First-principles data

Compound & Case & Method & Remark & Electronic energy of the quartet relative to the sextet [eV] \\
\hline
gaseous MoCl2(PMe3)⁻ & sextet, anion of: dichloro(trimethylphosphine)molybdenum & ωB97M-V//ωB97X-D3(BJ) & a ground state's spin is unsure & 0.02 \\
gaseous MoCl(NH2)⁻ & sextet, anion of: amidochloromolybdenum & B2GP-PLYP-D3(BJ)//ωB97X-D3(BJ) & a ground state's spin is unsure & 0.17 \\
gaseous MoCl(NMe2)⁻ & sextet, anion of: chloro(dimethylamido)molybdenum & r2SCAN-D4//ωB97X-D3(BJ) & a ground state's spin is unsure & 0.41 \\
gaseous WHCl⁻ & sextet, anion of: chlorohydridotungsten & B2GP-PLYP-D3(BJ)//ωB97X-D3(BJ) & - & 0.28 \\
gaseous Mo(NCMe)⁻ & sextet, anion of: (acetonitrile)molybdenum & r2SCAN-D4//ωB97X-D3(BJ) & the quartet is spin-contaminated, so the true gap may differ much; a ground state's spin is unsure & 0.15 \\
gaseous MnH(CO)3⁺ & sextet, cation of: tricarbonylhydridomanganese & PBE0-D3(BJ)//ωB97X-D3(BJ) & a ground state's spin is unsure & -0.04 \\
gaseous OsBr2⁺ & sextet, cation of: osmium dibromide & PBE0-D3(BJ)//ωB97X-D3(BJ) & - & 0.30 \\
gaseous FeS⁻ & sextet, anion of: iron monosulfide & B2GP-PLYP-D3(BJ)//ωB97X-D3(BJ) & the quartet is spin-contaminated, so the true gap may differ much; a ground state's spin is unsure & 0.17 \\
gaseous NbI⁻ & sextet, anion of: niobium monoiodide & B2GP-PLYP-D3(BJ)//ωB97X-D3(BJ) & a ground state's spin is unsure & 0.15 \\
gaseous MoHCl⁺ & sextet, rearranged, cation of: chlorohydridomolybdenum & r2SCAN-D4//ωB97X-D3(BJ) & - & 0.40 \\
gaseous ReMe⁻ & sextet, anion of: methylrhenium & r2SCAN-D4//ωB97X-D3(BJ) & the quartet is spin-contaminated, so the true gap may differ much & 0.30 \\
gaseous NbCl⁻ & sextet, anion of: niobium monochloride & B2GP-PLYP-D3(BJ)//ωB97X-D3(BJ) & a ground state's spin is unsure & 0.03 \\
gaseous Mo(PMe3)2⁻ & sextet, anion of: bis(trimethylphosphine)molybdenum & ωB97M-V//ωB97X-D3(BJ) & a ground state's spin is unsure; more diffuse functions might bind the anion more; the ion is at best metastable & 0.19 \\
gaseous WBr2⁻ & sextet, anion of: tungsten dibromide & ωB97M-V//ωB97X-D3(BJ) & a ground state's spin is unsure & 0.10 \\
gaseous FeCl2(CO)3⁺ & sextet, cation of: tricarbonyldichloroiron & r2SCAN-D4//ωB97X-D3(BJ) & a ground state's spin is unsure & -0.34 \\
gaseous FeCp & name: (cyclopentadienyl)iron & ωB97M-V//ωB97X-D3(BJ) & a ground state's spin is unsure & 0.06 \\
gaseous OsF2⁺ & sextet, cation of: osmium difluoride & PBE0-D3(BJ)//ωB97X-D3(BJ) & - & 0.36 \\
gaseous MoH(CO) & name: carbonylhydridomolybdenum & PBE0-D3(BJ)//ωB97X-D3(BJ) & - & 0.12 \\
gaseous FeS⁺ & sextet, cation of: iron monosulfide & r2SCAN-D4//ωB97X-D3(BJ) & the quartet is spin-contaminated, so the true gap may differ much; a ground state's spin is unsure & 0.44 \\
gaseous Mo(C2H4)⁺ & sextet, cation of: (ethylene)molybdenum & ωB97M-V//ωB97X-D3(BJ) & - & 0.53 \\
gaseous Mo(O2CH)2⁻ & sextet, rearranged, anion of: bis(formato)molybdenum & PBE0-D3(BJ)//ωB97X-D3(BJ) & a ground state's spin is unsure & 0.39 \\
gaseous FeOBr2⁻ & sextet, anion of: dibromooxoiron & PBE0-D3(BJ)//ωB97X-D3(BJ) & the quartet is spin-contaminated, so the true gap may differ much & 0.39 \\
gaseous Fe(O2CH)2⁺ & sextet, cation of: bis(formato)iron & B2GP-PLYP-D3(BJ)//ωB97X-D3(BJ) & - & 0.43 \\
gaseous Cr(PF3)2⁻ & sextet, anion of: bis(trifluorophosphine)chromium & B2GP-PLYP-D3(BJ)//ωB97X-D3(BJ) & the quartet is spin-contaminated, so the true gap may differ much & 0.55 \\
gaseous Cr(CO)4⁺ & sextet, cation of: tetracarbonylchromium & B2GP-PLYP-D3(BJ)//ωB97X-D3(BJ) & a ground state's spin is unsure & 0.16 \\
gaseous Mo(PH3)⁻ & sextet, anion of: (phosphine)molybdenum & ωB97M-V//ωB97X-D3(BJ) & the quartet is spin-contaminated, so the true gap may differ much; the ion is at best metastable & 0.47 \\
gaseous CrS⁻ & sextet, anion of: chromium monosulfide & B2GP-PLYP-D3(BJ)//ωB97X-D3(BJ) & the quartet is spin-contaminated, so the true gap may differ much & 0.52 \\
gaseous MoHF⁻ & sextet, anion of: fluorohydridomolybdenum & PBE0-D3(BJ)//ωB97X-D3(BJ) & - & 0.67 \\
gaseous CoF3⁺ & sextet, cation of: cobalt trifluoride & B2GP-PLYP-D3(BJ)//ωB97X-D3(BJ) & a ground state's spin is unsure & 1.03 \\
gaseous MoCl(OEt)⁻ & sextet, anion of: chloro(ethoxo)molybdenum & ωB97M-V//ωB97X-D3(BJ) & - & 0.24 \\
gaseous MoMeF⁻ & sextet, anion of: fluoro(methyl)molybdenum & PBE0-D3(BJ)//ωB97X-D3(BJ) & a ground state's spin is unsure & 0.36 \\
gaseous MoCl(NCMe)2 & name: bis(acetonitrile)chloromolybdenum & B2GP-PLYP-D3(BJ)//ωB97X-D3(BJ) & - & 0.06 \\